Calculated properties

Cu4SnSiO8 (space group C2/m) | SevenNet-0 (machine-learned potential) (remark: without LO-TO splitting) | highest phonon wavenumber at q = 0 (without LO–TO splitting) 588 cm⁻¹
Au3Co3InSn (space group No. 25) | SCAN | magnetic moment per atom 0.67 μB/atom
CoAgO4 (space group Amm2) | rev-vdW-DF2 | electronic DOS in a window of about ±0.2 eV centered on the Fermi energy 0.686 states/eV per atom
S7SeTaW3 (space group No. 156), +3% biaxial strain parallel to (0001), zero out-of-plane strain | PBE+D3(BJ) | nearest-neighbor distance averaged over all atoms 2.455 Å | shortest center-to-vertex distance in the W coordination polyhedron 2.430 Å | d_max from W to its first coordination shell 2.548 Å
B2CLuNi2 (space group No. 139) | DFT (PBE) | average volume per atom 10.6 Å3/atom
Fe2MgO4 (space group No. 141) | SCAN | magnetic moment per atom 0.00 μB/atom; vs measured: Fe2MgO4 (spinel, Fd-3m): saturation moment per atom 0.157 μB (0 K)
In6Ga2Te7S (space group Amm2), -1% uniaxial strain along [100] | DFT (PBEsol) | average volume per atom 29.2 Å3/atom
Ge2NiPd (space group No. 31) | DFT (PBE) | ΔH_f -0.34 eV/atom
CoMoW2 (space group No. 225), [111] axis strained uniaxially by -0.8% | DFT (PBEsol) | magnetic moment per atom 0.36 μB/atom
NbMoV2O8 (space group Pmmm) | DFT (PBEsol) (remark: doubtful: it includes the strain energy of another functional's geometry) | ΔH_f -2.30 eV/atom
HfWCN (space group P4/mmm) | DFT (PBE) | crystal density 14.45 g/cm³ | nearest-neighbor distance averaged over all atoms 2.215 Å | unit-cell parameter a 3.133 Å | c-axis lattice parameter 4.549 Å | mean W-site bond distance (CN = 6) 2.235 Å
CdHgZn2S4 (space group P3m1), P3m1 order with 20% unlike pairs | HSE06@PBE | calculated electronic band gap 1.64 eV